Simulation summary

formula, system, theory, remark, "Hf 4f7/2 core ionization energy (relative to the vacuum level of the surface with no adsorbate, calibrated using one experimental peak) [eV]"
clean m-HfO2(-111), "surface Hf atom (bonded to 5 O, and to F of the adsorbate; 1.2 Å below the adsorbate-free surface's top heavy atom) beside reacted WF6 (split into F5W (on Hf and O) and F (on Hf)), at a coverage of 0.76/nm²", r2SCAN ΔSCF on r2SCAN+rVV10 geometries, "its lab check passed, but had no case like this; its calibration, in a metal, may not carry over; other products may be lower; less sure for a transition metal in a compound", 21.99
"hydroxylated α-cristobalite SiO2(101) (single silanols, 4.9 OH/nm²)", "Hf atom (in Cl3H2Hf2O3; bonded to 3 O, and to 2 O of the surface) of the adsorbed product of the step Hf-O-H* + HfCl4 → Hf-O-HfCl3* + HCl (earlier: HfCl4 binds at O-H and loses Cl as HCl, then H2O replaces the grafted group's Cl with OH, releasing HCl (three times)), at a coverage of 0.61/nm²", PBEsol ΔSCF on r2SCAN+rVV10 geometries, "its lab check passed, but had no case like this; its calibration, in a metal, may not carry over; the product may have lower forms; less sure for a transition metal in a compound", 22.71